{"compound": "near-interface Ga dangling bond with three N back-bonds at SiO2 on both polar faces of GaN", "system": "0.7 Å into the GaN from interface 1, the Ga face, (0001), of GaN against SiO2, total charge 0, reaction: among the atoms of Ga-H + HCl, a step that breaks Ga-H and O-H and forms Ga-Cl and H-H", "method": "r2SCAN", "remark": "one path at one site in one model; not checked against measurements", "E(initial) w.r.t. isolated passivated site (q = 0) + gas-phase HCl [eV]": -0.43, "relative energy of the final state (zero = neutral passivated site alone + HCl gas) [eV]": -0.57}